Calculated properties

When HI on the bare NiAl(110) surface (adsorbed without dissociation, 1.08/nm²) is calculated with r2SCAN+rVV10 (remark: at best metastable, as a reacted form is lower in r2SCAN+rVV10), the Bader charge on the adsorbate (net, positive for electron loss) is -0.18 e and the Δφ upon adsorption is 0.38 eV.
When the reaction Al* + F* + Al(CH3)3(g) → Al(CH3)* + AlF(CH3)2(g) at a top Al atom (originally bonded to 5 F) on amorphous-phase AlF3 (surface unit cell of 1.39 nm²) is calculated with RPBE//r2SCAN+rVV10 (remark: not checked against measurements; one site of one small amorphous model), the ligand uptake energy (negative = exothermic) is -0.25 eV.
When SiFI_ads → SiI_ads + F_ads on silicon-terminated NbSi2(10-12) is calculated with r2SCAN+rVV10//rev-vdW-DF2 (remark: not checked against measurements; a pose with a barely broken bond is lower), the reaction energy for separately adsorbed reactants and products is -0.50 eV.
When an added Ag atom in a-Na2Si2O5 (charge q = +1, average of all cells) is calculated with r2SCAN+rVV10 on r2SCAN geometries (remark: not checked against measurements; a learned potential made the glass), the ΔE‡ for 10 Å migration from the lowest-energy site is 1.11 eV.